Calculated properties

r2SCAN meta-GGA run on elpasolite InNaRb2F6 finished: calculated band gap E_g = 6.46 eV
HSE06 hybrid DFT run on Hf3Bi2Lu2S12 (space group C2/m) finished: calculated band gap E_g = 1.91 eV
r2SCAN+U+rVV10 run on LiMnRuBr6 (space group P2/m) finished: calculated band gap E_g = 0.40 eV
HSE06+D3 run on pyrite-type OsSe2 finished: calculated band gap E_g = 0.71 eV